Computed values

Calculations on neutral antisite S on the Br sublattice (S_Br) in NaSO2Br (space group P2_1/m) (30-atom cell) with PBEsol yield a maximum displacement of a host atom from its unrelaxed position of 0.605 Å.
Calculations on Re2SSeTe2 (space group P-1) with r2SCAN+D3(BJ) yield a lattice parameter along the a axis of 6.775 Å, a b lattice parameter of 6.812 Å, a length of lattice vector c of 6.990 Å, a density ρ of 9.044 g cm⁻³, an average nearest-neighbor distance of 2.479 Å and a mean layer spacing of 6.519 Å.
Calculations on Ge substituting for In (Ge_In) (site 1 of 4) in In2AlAs3 (space group P1) (1 in 12) with N12 (remark: doubtful: it includes the strain energy of another functional's geometry) yield a substitution energy E_sub of 0.84 eV.
With PBEsol, we obtain for Ga2AlAs3 (space group Cc) (remark: without LO-TO splitting) a highest-frequency Γ mode without LO–TO splitting of 349 cm-1.
Calculations on Sb substituting for Ta (Sb_Ta) in TaPd2 (space group Immm) (1 in 9) with AM05 (remark: doubtful: it includes the strain energy of another functional's geometry) yield a substitution energy E_sub of 0.74 eV.
Calculations on neutral antisite B on the Ga sublattice (B_Ga) in GaBNP (space group P3m1) (36-atom cell) with PBEsol yield a calculated width of the largest electronic gap close to EF of 0.264 eV and a calculated energy of the lowest unoccupied state relative to the highest occupied state of 0.264 eV.
With PBEsol+D3(BJ), we obtain for the (10-10) surface of SnAs (space group P63/mmc) (6.9 Å film) a workfunction of 4.69 eV.
Calculations on Bi substituting for Se in USiSe (space group I4/mmm) (10% Bi) with AM05+SOC yield a density of electronic states g(E) within roughly 0.4 eV on either side of the Fermi level of 1.493 states/eV per atom, a net spin magnetization integrated over the cell of 10.24 Bohr magnetons, a maximum local spin moment of 1.097 Bohr magnetons and a magnitude of the largest atomic orbital magnetic moment of 1.572 Bohr magnetons.
With LDA, we obtain for Bi substituting for Se (Bi_Se) (site 1 of 9) in ordered Hf0.6Zr0.4S0.2Se1.8 (space group P3m1) (1 in 36) (remark: doubtful: it includes the strain energy of another functional's geometry) a substitution energy E_sub of 2.39 eV.
Calculations on Ti8Ni2CuAg (space group I4/mmm) with r2SCAN+rVV10 yield a volume of 15.2 Å³ per atom.
With r2SCAN+rVV10, we obtain for NbW3S3Se5 (space group Pm) a density of electronic states g(E) within roughly 0.4 eV on either side of the Fermi level of 0.235 states/eV per atom.
With HSE06, we obtain for the (110) face of cubic potassium hexafluorogermanate (5.8 Å film) a calculated band gap of 8.59 eV.